Calculated properties

LiTaO3 (R3c), LiNbO3-type structure, in biaxial tension in (11-20), equal strains in the plane, free along its normal
functional: r2SCAN
remark: past the first instability in r2SCAN
mean in-plane true stress σ$_∥$ (biaxial ε = 16.5%): 16.8 GPa
mean in-plane true stress σ$_∥$ (biaxial ε = 17%): 16.3 GPa
mean in-plane true stress σ$_∥$ (biaxial ε = 18%): 8.98 GPa